Ir at an interstitial site (Ir(i)) in beta-trisilicon tetranitride (charge -2, spin 1/2, about C3h symmetry, nucleus: Ir with 3 Si at 2.45 Å and 3 N at 2.57 Å, part of the defect and with the most spin) was studied in PBEsol on HSE06 geometries (remark: transition-metal guests' couplings missed their lab check; this charge is never the stable one; much of the isotropic part may be the PAW potential's error; the PAW potential made test molecules' isotropic parts too large; the orbital term is left out, and may be large; the isotropic part lacks core polarization), where its isotropic ¹⁹³Ir hyperfine coupling a equals 1889 MHz.
Mg,Nb-codoped polar orthorhombic HfO2 (Pca2₁) with 3.12% Mg and 6.25% Nb on the cation sites (stress-free, one quasi-random Hf29Nb2MgO64 cell, uniform polarization reversal through the tetragonal structure) was studied in r2SCAN+rVV10, where its mean travel of the anions relative to the cations equals 0.566 Å and its effective charge of an anion over its travel equals -1.96 e.
The solute Ag on the (111) surface of Co [Fm-3m] (unreconstructed, with the B step (close-packed, with a triangular microfacet), on the vicinal (332) surface with terraces 11.3 Å wide, one Ag per 7.3 Å of step, with Ag attached to the step as an adatom) was studied in DFT-PBEsol, where its height above the unrelaxed step edge equals 0.16 Å, its offset from the unrelaxed step edge towards the lower terrace equals 2.27 Å and its shortest Ag-Co distance equals 2.60 Å.
Within r2SCAN+rVV10, a ferroelectric o-phase (Pca21) ZrO2 (001) layer between two grounded Ti-terminated TiN (111) contacts (8 cation planes thick, rock-salt TiN strained to fit the film, abrupt single-domain model, polarization counted from cubic fluorite, with 1/2 O removed and 1/2 N added for each outermost cation at its top interface, polarized toward the top interface, at the interface that the polarization points toward) (remark: not checked against measurements; the film reconstructed here) is found to have an areal density of contacts from the film's Zr to the electrode's Ti of 26.3 per nm², a shortest length of contacts from the film's Zr to the electrode's Ti of 2.86 Å and a mean length of contacts from the film's Zr to the electrode's Ti of 3.28 Å.
the saddle-point configuration for an inward F hop at the (Ni,Si)-terminated NiSi(010) surface (axes b < a < c, the most weakly bound atom of an adsorbed layer of 5.2 F atoms/nm² (3 per cell), with the others left on the surface, between its most stable site on the surface and that up to 2.15 Å deep) was studied in rev-vdW-DF2 (remark: the saddle leads to a state with a displaced host atom), where its largest displacement of a host atom (in the cell, from all its F atoms together) equals 1.57 Å and its strain energy of the host lattice (in the cell, from all its F atoms together) equals 2.31 eV.
Within DD-RSH-CAM, Ar at an interstitial site (Ar(i)) in ordered InAs0.25P0.75 [P-43m] (an ordered alloy) (remark: the carriers may be the host's own; a lower state may be missing; this method missed its lab check) is found to have a transition level above valence band (+2/0) of 0.31 eV and a transition level below conduction band (+2/0) of 0.87 eV.
The reaction NH3(g) → NH2* + H* (dissociative adsorption; NH2 goes to the In atom and H to the P atom) at the two atoms of one dimer (bare In and bare P) on clean mixed-dimer InP(001)-2×4 (2.77 nm² cell) was studied in rev-vdW-DF2//r2SCAN+rVV10 (remark: not checked against measurements), where its adsorption energy before reaction (negative if bound) equals -0.74 eV and its reaction energy (from the separated reactants to the product) equals 0.00 eV.
the surface reaction Hf(NH3)Br2_ads → Hf(NH3)Br_ads + Br_ads on HfN(100), Hf/N termination was studied in harmonic transition-state theory on RPBE//rev-vdW-DF2, where its log10 of the forward rate constant in s⁻¹ (200 °C) equals 5.8, its log10 of the forward rate constant in s⁻¹ (300 °C) equals 7.0 and its log10 of the forward rate constant in s⁻¹ (400 °C) equals 7.8.
The 28 Zn atoms in amorphous In-Ga-Zn oxide (In:Ga:Zn = 2:1:2) (defect-free, quenched sample 5) was studied in DFT (r2SCAN) (remark: not checked against measurements; a learned potential made the glass), where its standard deviation over atoms of the initial-state Zn 1s shift equals 0.28 eV, its lowest initial-state Zn 1s binding-energy shift (relative to their mean) equals -0.55 eV and its highest initial-state Zn 1s binding-energy shift (relative to their mean) equals 0.62 eV.
Within harmonic transition-state theory on r2SCAN+rVV10//rev-vdW-DF2, CH3N(CH3)CH2CH2N(a) → CH3N(CH2)CH2CH2N(a) + H(a) on the Al-terminated (10-11) face of Ni2Al3 (remark: the same calculation in rev-vdW-DF2 missed its lab check on barriers) is found to have a log10 of the forward rate constant in s⁻¹ (200 °C) of 0.3, a log10 of the forward rate constant in s⁻¹ (300 °C) of 2.5, a log10 of the forward rate constant in s⁻¹ (400 °C) of 4.1 and a log10 of the backward rate constant in s⁻¹ (300 °C, per site at unit coverages) of -4.7.
Within DFT (r2SCAN), Ti on Ga's site next to interstitial H in β-Ga2O3 [C2/m] (on the Ga site with 6 O neighbours at a mean 2.00 Å, net spin 0 μB at charge +2 and 1 μB at charge +1, in a metastable form at charge +1) (remark: the pair isn't bound at some charges; this method missed its lab check) is found to have a transition level above valence band (+2/+1) of 2.64 eV and a transition level below conduction band (+2/+1) of 0.38 eV.
A Ga–As defect pair (Ga(As)–As(Ga)) in gallium(III) arsenide (charge +1, spin 1/2, about Cs symmetry, nucleus: Ga with 3 Ga at 2.39 to 2.49 Å and 1 As at 2.52 Å, part of the defect and with the most spin) was studied in DD-PBE0 on HSE06 geometries (remark: probably depends on the cell's size; sensitive to the k-mesh), where its net spin on the atom (in its Voronoi cell) equals 0.199 electrons.
Within r2SCAN+rVV10, the band of the antisymmetric N-C stretch of CH3 bonded to N (mixed with the rock of CH3 bonded to N; the higher in wavenumber of 2 such; one mode per cell) at the reacting site before the step SiMe3* → SiMe2* + Me* (earlier: SiMe3(NMe2) dissociates at its bond to NMe2) on bare aluminum (111) substrate (1.1 nm² cell) (remark: not checked against measurements) is found to have an infrared intensity (per cell, field normal to the surface) of 0.0 km/mol.
the reaction CH2CO* → CHCO* + H* on Cu(111) was studied in rev-vdW-DF2 (remark: not checked against measurements), where its reaction energy (each species adsorbed separately) equals -0.10 eV.
N bound to the V vacancy in vanadium aluminium carbide [P6_3/mmc] (N next to 3 Al and 2 V, including the vacancy's formation, N taken from NH3 with release of H2, removed V referred to the pure element) was studied in RPBE on rescaled r2SCAN geometries (remark: not checked against measurements), where its solution energy (without zero-point energy) equals 4.00 eV and its solution energy (with zero-point energy from r2SCAN) equals 3.60 eV.
the reaction CH3OH* → CH3* + OH* on Rh(211) precovered with 9.4 CO per nm² (1.07 nm² cell) was studied in rev-vdW-DF2, where its C-O distance in the transition state (breaking bond) equals 2.04 Å, its magnitude of the transition state's imaginary frequency (rigid slab) equals 493 cm-1, its net Bader charge on the adsorbate in the transition state equals 0.04 e and its zero-point correction to the forward barrier equals -0.11 eV.
Within r2SCAN-D4//ωB97X-D3(BJ), the gas-phase ligand exchange Cu(dmap)2 + AlCl3 → Cu(dmap)Cl + Al(dmap)Cl2 (dmap: 1-dimethylamino-2-propoxide) (remark: not checked against measurements) is found to have a reaction enthalpy at 298 K of -118.7 kJ/mol.
Within harmonic transition-state theory on rev-vdW-DF2, Al(acac)(CH3)2(a) → Al(CH3)2(a) + acac(a) on nickel (111) (acac: acetylacetonate) (remark: this method missed its lab check on barriers; DFT didn't follow the whole path) is found to have a log10 of the backward rate constant in s⁻¹ (300 °C, per site at unit coverages) of 12.0 and a log10 of the reaction probability per collision from the gas (300 °C) of -1.5.
Within PBEsol on r2SCAN geometries, an extra Ir atom in borophosphosilicate glass with 3 B and 2 P per 14 Si (charge -1, Fermi level at mid-gap, mean over cells' lowest sites) (remark: not checked against measurements; the glass is a bond-switching model) is found to have a solution energy (against bulk Ir) of 5.16 eV and a solution energy (against a free Ir atom) of -3.21 eV.
Within DFT (r2SCAN), a Ca substitutional on Nb (Ca(Nb)) in niobium(IV) carbide [Fm-3m] (remark: not checked against measurements) is found to have a solution energy (against bulk Ca and bulk Nb) of 2.01 eV.
Within r2SCAN ΔSCF on r2SCAN+rVV10 geometries, a surface Sn atom (bonded to 5 O, and to F of the adsorbate; 1.4 Å below the adsorbate-free surface's top heavy atom) beside reacted MoF6 (split into F5Mo (on O and Sn) and F (on Sn)) on bare rutile SnO2(110) (coverage 0.78 per nm²) (remark: its lab check passed, but had no case like this; other products may be lower) is found to have a core-level Sn 3d5/2 binding-energy shift (relative to the substrate's own line) of 0.08 eV, an initial-state part of the Sn 3d5/2 shift (relative to the substrate's own line) of -0.19 eV and a final-state (screening) part of the Sn 3d5/2 shift (relative to the substrate's own line) of 0.27 eV.
An O atom (bonded to 3 In; to 3 In and 1 Zn without the defect; 2.85 Å from the defect) at an O vacancy (charge +2; the missing O was bonded to 2 In, 1 Ga and 1 Zn; nearest metals In at 2.3 Å, In at 2.6 Å, Zn at 2.7 Å, Ga at 2.7 Å and In at 3.4 Å) in amorphous indium gallium zinc oxide with an atomic ratio of In:Ga:Zn = 2:3:1 was studied in LAK on r2SCAN geometries (remark: such values missed their lab check; a learned potential made the glass), where its quadrupole coupling C_Q of ¹⁷O equals 4.10 MHz.
A Li–F defect pair (Li(Be)–F(O)) in alpha-beryllia (in its lowest form at each charge) was studied in hybrid DFT (HSE06) (remark: not checked against measurements), where its relaxation volume (charge 0) equals 5.2 Å³, its slope of the formation energy with tensile biaxial strain in the (001) plane (charge 0) equals -128 meV/%, its slope of the formation energy with tensile strain under uniaxial stress along [100] (charge 0, minimum over orientations) equals -54 meV/% and its slope of the formation energy with tensile strain under uniaxial stress along [100] (charge 0, maximum over orientations) equals -45 meV/%.
Within DFT (r2SCAN), C substituting for Si at the coincidence interface of C54 TiSi2(001) with Ta-terminated WC-type TaN(0001) (one solute atom per 1.38 nm², matched at 7:19 surface cells, rotated by 4.2°, TaN strained by -1.2% and -1.8%, with a the shortest axis and c the longest) (remark: this method missed its lab check; an idealized interface, with no sites tried inside the TaN; the host has moments that may be an artifact; a lower, rearranged form on a fracture surface isn't counted; may depend strongly on the coverage; the conductor would break within itself first) is found to have a Rice-Wang change in the work of separation per solute atom (negative if embrittling) (solute on the TiSi2 fracture surface) of -0.31 eV and a change in the work of separation per area (solute on the TiSi2 fracture surface) of -0.04 J/m².
layered hexagonal (held flat) GaN with Mg on 8.33% of the cation sites and Zr on 8.33% of the cation sites (clamped to the wurtzite phase's (0001) plane at +2% biaxial strain, one quasi-random Ga40Mg4Zr4N48 cell) was studied in r2SCAN+rVV10, where its mean Bader charge of Ga equals 1.69 e, its mean Bader charge of Mg equals 1.71 e, its mean Bader charge of Zr equals 2.32 e and its mean Bader charge of N equals -1.75 e.
Within one-shot HSE06 on r2SCAN+rVV10 orbitals and geometries, an antipolar o-Hf0.5Zr0.5O2 (100) film (Pbca, freestanding, 6 cation layers thick) (indexed on a 10.0 × 5.2 × 5.1 Å cell, Hf and Zr in alternate planes, with 1 NH3 taken up on each face per 27 Å² cell) (remark: not checked against measurements; sensitive to the arrangement of H; the k-mesh can miss a band edge) is found to have an electron affinity (from the bulk band edge, mean of both faces) of 0.83 eV.
Within harmonic transition-state theory on rev-vdW-DF2, the reaction Me-amd* → CH3CNCH3* + CH3N* on Al/Cu-terminated θ-CuAl2(101) (Me-amd: N,N'-dimethylacetamidinate) (remark: this method missed its lab check on barriers) is found to have a log10 of the forward rate constant in s⁻¹ (200 °C) of 2.1, a log10 of the forward rate constant in s⁻¹ (300 °C) of 4.0, a log10 of the forward rate constant in s⁻¹ (400 °C) of 5.3 and a log10 of the backward rate constant in s⁻¹ (300 °C, per site at unit coverages) of 2.0.
Intact adsorbed TiCl4 on bare W(110) slab (coverage 0.88 per nm²) was studied in r2SCAN on r2SCAN+rVV10 geometries (remark: at best metastable, as a reacted form is lower), where its work function with the adsorbate equals 4.60 eV.
An O atom (bonded to 2 In and 2 Ga; 2.47 Å from the defect) at an O vacancy holding two H (charge 0; as two H on metals; the missing O was bonded to 3 In and 1 Ga; nearest metals Ga at 2.1 Å, In at 2.2 Å, In at 2.2 Å, In at 2.3 Å and In at 3.6 Å) in amorphous ternary oxide containing indium and gallium in a mole ratio of 3 to 1 was studied in HSE06 on r2SCAN geometries (remark: such values missed their lab check; a learned potential made the glass), where its quadrupole coupling C_Q of ¹⁷O equals -3.39 MHz.
Within DLPNO-CCSD(T)/CBS//B3LYP-D4 plus ωB97M-V/SMD solvation, the breaking of the Si–H bond in SiH(OH)2-H by aqueous HF2⁻ (3 further explicit waters, etchant at 1 mol/L, associative path) (remark: this method missed its lab check; the change with temperature is unreliable) is found to have a log10 of the Eyring rate per bond in s⁻¹ (80 °C, 1 mol/L of etchant) of 2.8.
Within DFT (r2SCAN), Ti diffusion along the Σ13 (431)[-111] symmetric tilt grain boundary in bcc Mo (remark: this method missed its lab check) is found to have a segregation energy from its most stable site in bulk Mo (negative if bound) of -0.04 eV.
the reaction Co(CH3CH(CH3)NCHCNCH(CH3)CH3)(iPr-dad)* → Co(iPr-dad)* + CH3CH(CH3)NCHCNCH(CH3)CH3* on Co/Si-terminated CoSi2(110) (iPr-dad: 1,4-diisopropyl-1,4-diazabutadiene) was studied in optB88-vdW//rev-vdW-DF2 (remark: this method puts whole depositions too far uphill), where its reaction energy (each species adsorbed separately) equals -2.01 eV.